DFT results

Task: estimate the DFT (PBEsol) result for hafnium platinum thallium antimonide (Hf₂Pt₂TlSb) (I-42d, no. 122) (remark: doubtful).
Answer: total (electronic + ionic) dielectric constant 22.1

Q: What does r2SCAN+D3(BJ)-ATM give for BaMgLi2V2O8 (P-3)?
A: The total (electronic + ionic) dielectric constant is 9.5.

Q: What does r2SCAN+D3(BJ) give for ordered Hf₀.₇₅Ti₀.₂₅O₂ (C2/m, no. 12) (ε_biax = -2.4% in the (001) plane)?
A: The total (electronic + ionic) dielectric constant is 46.7.

Task: estimate the DFT (PBEsol) result for bismite (Bi₂O₃) (ε_biax = +1.6% in the (001) plane).
Answer: total (electronic + ionic) dielectric constant 34.3
When unstrained Bi2O3 (P21/c) is measured, the static permittivity is 18.2 (298 K, at 2 MHz).

Task: estimate the r2SCAN meta-GGA result for Sr₂AlGa₃S₄Se₄ (Pm, no. 6).
Answer: total (electronic + ionic) dielectric constant 9.2

Task: estimate the r2SCAN meta-GGA result for silver aluminum oxide (AgAlO₂) (P6₃/mmc, no. 194) (ε_biax = +1.5% in the (11-20) plane).
Answer: total (electronic + ionic) dielectric constant 10.2

Q: What does r2SCAN+D3(BJ) give for bismuth tantalum oxide (BiTaO₄) (Cm, no. 8)?
A: The total (electronic + ionic) dielectric constant is 19.7.
Measurements on BiTaO4 (phase not stated) find a static permittivity of 43.5 (ceramic, at microwave frequency).

Q: What does r2SCAN meta-GGA give for CsRbK₂Au₂Sb₂ (Pm, no. 6)?
A: The total (electronic + ionic) dielectric constant is 12.0.

Task: estimate the r2SCAN+D3(BJ) result for TiGeSi₂O₈ (Immm, no. 71).
Answer: total (electronic + ionic) dielectric constant 19.3

Task: estimate the DFT (PBEsol) result for BaTiAs₂O₈ (P-3, no. 147).
Answer: total (electronic + ionic) dielectric constant 19.7

Q: What does r2SCAN meta-GGA give for SrCa₅P₃At₃ (Cm, no. 8)?
A: The total (electronic + ionic) dielectric constant is 11.8.

Task: estimate the SG4 result for sodium lithium strontium phosphide (Na₂Li₂SrP₂) (R-3m, no. 166) (remark: doubtful).
Answer: total (electronic + ionic) dielectric constant 15.6

Q: What does r2SCAN meta-GGA give for K2La2SSe3 (P3m1)?
A: The total (electronic + ionic) dielectric constant is 11.9.

Task: estimate the r2SCAN meta-GGA result for θ-Al₂O₃ (C2/m, no. 12) (ε_biax = -1% in the (001) plane).
Answer: total (electronic + ionic) dielectric constant 8.2
Experiment gives unstrained Al2O3 (R-3c) a static permittivity of 10 (substrate, at 10 GHz).

Task: estimate the DFT (PBEsol) result for yttrium niobium oxide (YNbO₄) (Cmc2₁, no. 36).
Answer: total (electronic + ionic) dielectric constant 36.4

Q: What does r2SCAN meta-GGA give for SnGe2Se6 (C2/c)?
A: The total (electronic + ionic) dielectric constant is 10.2.

Task: estimate the r2SCAN+D3(BJ) result for CuBC₄N₄ (P-43m, no. 215) (ε_biax = +1.2% in the (111) plane).
Answer: total (electronic + ionic) dielectric constant 3.3

Task: estimate the r2SCAN meta-GGA result for AlGa₃P₂Sb₂ (C2, no. 5) (ε_biax = -2% in the (100) plane).
Answer: total (electronic + ionic) dielectric constant 12.9

Task: estimate the r2SCAN meta-GGA result for calcium oxide (CaO₂) (C2/c, no. 15) (+1% uniaxial deformation along [010]).
Answer: total (electronic + ionic) dielectric constant 9.0

Task: estimate the r2SCAN meta-GGA result for KAlSeTe (I2₁2₁2₁, no. 24) (uniaxial strain ∥ [010]: +3.6%, transverse dimensions constant).
Answer: total (electronic + ionic) dielectric constant 9.7

Q: What does DFT (PBEsol) give for Na3HF2 (Immm) (+1.6% uniaxial strain along [001], other dimensions held)?
A: The total (electronic + ionic) dielectric constant is 6.7.

Q: What does DFT (PBEsol) give for lanthanum oxide (La₂O₃) (P4₂/mcm, no. 132)?
A: The total (electronic + ionic) dielectric constant is 19.1.
Measurements on La2O3 (P-3m1) find a static permittivity of 30 (approximate value).

Q: What does DFT (PBEsol) give for CuInSiS₄ (I-4, no. 82)?
A: The total (electronic + ionic) dielectric constant is 10.0.

Task: estimate the DFT (PBEsol) result for Rb₂TeF₄Br₂ (I4/mmm, no. 139).
Answer: total (electronic + ionic) dielectric constant 7.5

Q: What does DFT (PBEsol) give for Sb₂SO₆ (C2/c, no. 15) (ε_biax = -2.25% in the (010) plane)?
A: The total (electronic + ionic) dielectric constant is 23.2.

Task: estimate the r2SCAN+D4 result for Sr₃BPO₃ (P6₃/mmc, no. 194).
Answer: total (electronic + ionic) dielectric constant 11.7

Q: What does r2SCAN meta-GGA give for cadmium indium sulfide (CdIn₂S₄) (I-42m, no. 121) (using the CdIn₂Se₄ cell parameters)?
A: The total (electronic + ionic) dielectric constant is 9.3.
Experiment gives unstrained CdIn2S4 (Fd-3m) a static permittivity of 17.

Q: What does r2SCAN meta-GGA give for Cs₂Li₂Cd₂Te₃Se (C2, no. 5)?
A: The total (electronic + ionic) dielectric constant is 10.1.

Task: estimate the r2SCAN meta-GGA result for Al₅P₂AsN₂ (I-4m2, no. 119) (pressurized to 3 GPa).
Answer: total (electronic + ionic) dielectric constant 11.1

Task: estimate the DFT (PBEsol) result for RaPbSO6 (P312).
Answer: total (electronic + ionic) dielectric constant 15.8

Task: estimate the DFT (PBEsol) result for BiSbIn2O6 (Pmn21) (-1% uniaxial strain along [001]).
Answer: total (electronic + ionic) dielectric constant 49.4

Task: estimate the DFT (PBEsol) result for barium magnesium fluoride (Ba₂MgF₆) (I4/mmm, no. 139) (biaxially strained by +1.5% in the (001) plane, cell otherwise fixed).
Answer: total (electronic + ionic) dielectric constant 22.2